Computed values

- clean Mo(110) surface, N atom (bonded to 2 C, and to Mo of the surface) of intact adsorbed pyridine, surface coverage 0.89 nm⁻²: PBEsol ΔSCF on r2SCAN+rVV10 geometries (remark: its lab check passed, but had no case like this) core-level N 1s binding energy (from the Fermi level, calibrated to one measured line) 398.18 eV
- positively charged hydrogen interstitial bound to N at the 180° domain wall on the (213̄0) plane of wurtzite AlN, IDB* model, kink interval 2½ cells, step mechanism: kink motion, charge: +1, wall area per defect: 82 Å²: r2SCAN+rVV10 (remark: not checked against measurements) barrier for the same area of wall without the defect 1.025 eV
- 4H-SiC (space group No. 186), interstitial titanium, spin magnetic moments of 0 and 1 μB in charge states +4 and +3, respectively: HISS (remark: an unsure charge correction; the carrier changes its orbital on the way; such barriers missed their lab check, and real ones can be far lower) classical capture barrier from the configuration-coordinate curves (hole capture at charge +3) 0.05 eV, Marcus capture barrier (hole capture at charge +3) 0.05 eV
- gaseous AlMe3(AsH3), name: (arsine)trimethylaluminium: ωB97M-V//ωB97X-D3(BJ) (remark: not checked against measurements) vertical ionization energy 9.23 eV, adiabatic ionization energy 8.25 eV, adiabatic electron affinity (the anion is in loosely held pieces) 0.42 eV, anion vertical detachment energy (the anion is in loosely held pieces) 2.73 eV
- an O vacancy near the interface of amorphous HfO2 on amorphous In3GaZn2O8, 0.0 Å into the amorphous HfO2 from interface 2: r2SCAN meta-GGA (remark: one site in one model; shallow levels aren't counted; includes a wider rearrangement of the stack; a lower structure may be missing) stable charge across the gap of amorphous In3GaZn2O8 2 e
- reaction CF₃CF=CH₂(g) + e⁻ → CH₂CFCF₂(g) + F⁻(g), parent molecule: 2,3,3,3-tetrafluoropropene: B2GP-PLYP-D3(BJ)//ωB97X-D3(BJ) (remark: not checked against measurements) thermochemical threshold energy at 0 K 1.59 eV
- clean Ru(0001) surface, reaction Ru(acac)2(CO)2 → Ru(acac)(CO)2* + acac* (Ru(acac)2(CO)2 = bis(acetylacetonato)dicarbonylruthenium) at a full inhibitor layer of (dimethylamino)trimethylsilane (bound by SiMe3(NMe2) → SiC5H14N* + ½ H2; 1.9 per nm²), 1.57 nm² surface unit cell: r2SCAN+rVV10 (remark: not checked against measurements; from a constrained structure, not a true saddle; the inhibitors move aside, over an unknown barrier) transition-state energy (relative to the separated reactants) -0.38 eV, activation barrier (from the adsorbed state) 1.13 eV, shift of the transition-state energy by the inhibitor (inhibited less uninhibited surface, each at its best site) 3.11 eV
- gas-phase reaction Al(C2H5)2(EtCp) → Al(cyclo[C(CH2CH2)CHCHCHCH])(C2H5) + C2H6: transition-state theory on CCSD(T)//PBE0-D3(BJ) with Lindemann falloff (remark: the same calculation in ωB97M-V missed its lab check on main-group rates) log10 of the rate constant in s⁻¹ (300 °C, in 100 Pa of N2) -6.5
- amorphous In-Ga-Zn-O (In:Ga:Zn = 4:2:3), O atom (bonded to 2 In and 1 Ga; 2.87 Å from the defect) at an O vacancy holding one H (charge +1; as H on metal; the missing O was bonded to 3 In; nearest metals In at 2.0 Å, In at 2.2 Å, In at 2.2 Å, Ga at 3.0 Å and Zn at 3.1 Å): LAK on r2SCAN geometries (remark: such values missed their lab check; a learned potential made the glass) quadrupole coupling C_Q of ¹⁷O 4.21 MHz
- wurtzite GaN, substitutional manganese impurity at the gallium site, charge 0, spin 2, about C3v symmetry, nucleus: Ga with 4 N at 1.94 to 1.97 Å, 3.17 Å from the atom with the most spin, mean of 3 alike: HSE06 hybrid DFT (remark: the isotropic part lacks core polarization) isotropic ⁶⁹Ga hyperfine coupling a 18.1 MHz, axial ⁶⁹Ga hyperfine coupling b (A∥ = a + 2b) 1.15 MHz
- amorphous In-Ga oxide (In:Ga = 1:1), O atom (bonded to 3 Ga; 3.73 Å from the defect) at interstitial H (charge -1; as a hydroxyl; nearest metals Ga at 2.4 Å, Ga at 2.5 Å, In at 2.7 Å, In at 2.7 Å and Ga at 2.7 Å): r2SCAN meta-GGA (remark: such values missed their lab check; a learned potential made the glass; metals trap two of the electrons, and in HSE06 such forms are almost never as stable as charge +1; includes a lasting rearrangement of the glass) quadrupole coupling C_Q of ¹⁷O 5.47 MHz, field-gradient asymmetry η 0.32
- tetragonal (P42/nmc) Hf0.5Zr0.5O2 with La on 12.5% of the cation sites and Ta on 12.5% of the cation sites, stress-free, one quasi-random Hf12Zr12La4Ta4O64 cell: r2SCAN+rVV10 (remark: the tetragonal cell is distorted, and is tetragonal only on average) mean Bader charge of La 2.16 e, mean Bader charge of Hf 2.74 e, mean Bader charge of Zr 2.69 e, mean Bader charge of Ta 3.00 e, mean Bader charge of O -1.34 e
- TiCl₄ adsorbate on bixbyite In₂O₃(111) bearing 10.1 F per nm² from fluorination, not dissociated, surface concentration 0.56E14 cm-2: HSE06-D3//r2SCAN+rVV10 (remark: not checked against measurements; distant slab atoms move, so it may depend on the cell's size; one of several forms of this termination; at best metastable, as a reacted form is lower in r2SCAN+rVV10; a bond of the surface opens) adsorption energy (negative if bound) -1.95 eV
- ZnInGaO₄ (space group No. 160), V_O, ordered model, O site with 1 Ga and 3 In neighbors, q = +2, defect density 1e20 cm⁻³, without phonon-carrier scattering, isotropic average: PBEsol (partly with r2SCAN force constants) + T-matrix and Boltzmann transport (remark: the same calculation in r2SCAN missed its lab check on dopants that give free carriers; the defect's scattering is probably a little low; the real, disordered material conducts heat much less well; a lower structure may have been missed; this charge state may not be the stable one) lattice thermal conductivity at 200 K 31.5 W/(m K), lattice thermal conductivity at 400 K 14.2 W/(m K), lattice thermal conductivity at 600 K 9.15 W/(m K)
- Sc-substituted wurtzite AlN (41.7% cation-site substitution), (0001) film, ε_xx = ε_yy = -3%, single SQS cell (Al₂₈Sc₂₀N₄₈), single ferroelectric domain: DFT-LDA (remark: not checked against measurements) elastic constant C11 311 GPa, elastic constant C12 168 GPa, elastic constant C13 149 GPa, elastic constant C33 230 GPa, elastic constant C44 78 GPa
- hafnon (HfSiO₄), substitutional phosphorus impurity at the silicon site, charge 0, spin 1/2, about C2 symmetry, nucleus: O with 1 P at 1.60 Å and 2 Hf at 2.22 to 2.30 Å, 1.6 Å from the atom with the most spin, mean of 2 alike: r2SCAN on HSE06 geometries (remark: this charge is never the stable one) quadrupole coupling eQVzz/h of ¹⁷O -5.79 MHz, net spin on the atom (in its Voronoi cell) 0.023 electrons
- GaP (space group F-43m), P vacancy at the coherent twin boundary on (111), a rotation twin, charge +1: PBEsol on rescaled r2SCAN geometries (VASP) (remark: not checked against measurements; uncertain by about 0.005 eV from the potential step across the fault) segregation energy (on the site nearest the fault plane, negative if bound, from the side of the polar fault on which the guest's energy is lower) -0.018 eV, segregation energy (on the lowest site near the fault, negative if bound, from the side of the polar fault on which the guest's energy is lower) -0.047 eV
- zinc-blende GaAs, interstitial phosphorus: r2SCAN meta-GGA Bader charge of the P atom (defect charge +1) -0.42 e, Bader charge of the P atom (defect charge 0) -0.65 e, Bader charge of the P atom (defect charge -1) -0.78 e
- addition MoOF₄(g) + H₂(g) → MoH(OH)F₄(g): ωB97X-D3(BJ) activation entropy at 298 K and 1 bar (from separated reactants, singlet path) -108.3 J/(mol K), zero-point contribution to the activation enthalpy (from separated reactants, singlet path) 10.7 kJ/mol
- zinc-blende BP, substitutional nitrogen impurity at the phosphorus site, defect conc. 1E20/cm³, charge 0: PBEsol (partly with r2SCAN force constants) + T-matrix and Boltzmann transport (remark: the same calculation in r2SCAN missed its lab check) reduction of the lattice thermal conductivity at 300 K 25 %, added thermal resistivity at 300 K 0.68 m K/kW
- rutile-phase TiO₂ with 1 substitutional Hf on the Ti sublattice per 8-formula-unit supercell, (110) film clamped to the lattice of IrO2, space group Imm2, the ideal rutile cell's axes a ≤ b: r2SCAN+rVV10 (remark: not checked against measurements; functionals give different space groups; for one orientation of the dopants; from finite fields, so perhaps 2-3% low) optical permittivity along a 6.19, optical permittivity along b 6.19, optical permittivity along c 6.71
- alpha-quartz SiO2 (space group P3221), Se on O's site, charge -1, spin 1/2, about C1 symmetry, nucleus: O with 2 Si at 1.60 to 1.61 Å, 3.47 Å from the atom with the most spin: HSE06 hybrid DFT (remark: this charge is never the stable one) principal ¹⁷O hyperfine value (smallest in size) -10.3 MHz, principal ¹⁷O hyperfine value (middle in size) -10.3 MHz, principal ¹⁷O hyperfine value (largest in size) -12.9 MHz, core-polarization part of the isotropic ¹⁷O hyperfine coupling 0.32 MHz
- reaction Ir(EtCp)(cod)* → Ir(cyclo[CCH2CH2CHCHCH2CH2CH])(EtCp)* + H* on Si-terminated IrSi(011) (axes b < a < c), cod: 1,5-cyclooctadiene: harmonic transition-state theory on r2SCAN+rVV10//rev-vdW-DF2 (remark: the same calculation in rev-vdW-DF2 missed its lab check on barriers; the barrier may be too low, as DFT didn't follow the whole path; the barrier may be far too high, as the path may not begin at the reactant's lowest pose) log10 of the forward rate constant in s⁻¹ (200 °C) 11.4, log10 of the forward rate constant in s⁻¹ (300 °C) 11.7, log10 of the forward rate constant in s⁻¹ (400 °C) 11.9, log10 of the backward rate constant in s⁻¹ (300 °C, per site at unit coverages) 0.5, log10 of the reaction probability per collision from the gas (300 °C) 0.0
- diamond cubic Si (space group No. 227), indium–vacancy pair, 0 charge state, S = 1/2, approximate C2h symmetry: PBEsol on HSE06 geometries (remark: sensitive to the k-mesh) net spin on all the In atoms 0.01 electrons, net spin on all the Si atoms 0.99 electrons